Task: estimate the r2SCAN+rVV10 result for a C atom (in C9H24HfN3O3; bonded to H, N, C and O) of the adsorbed product of the step O-Hf(NEtMe)3* + O3 → O-Hf(NEtMe)2(NMeCHMe-OOOH)* (earlier: Hf(NEtMe)4 binds at O-H and loses NEtMe as HNEtMe) on (101) surface of α-cristobalite SiO$_2$ with a single-silanol density of 4.9 nm⁻² (θ = 0.61 nm⁻²) (remark: the product may have lower forms).
Answer: length of the C–H bond 1.10 Å, length of the C–N bond 1.40 Å, r(C-C) 1.51 Å, length of the C–O bond 1.52 Å and height above the topmost non-hydrogen atom of the adsorbate-free surface 1.7 Å